Crystal	Symmetry	Method	Mean screening shift of the Ni 2p3/2 core level [eV]
NiSb2	Pnnm	r2SCAN	-0.06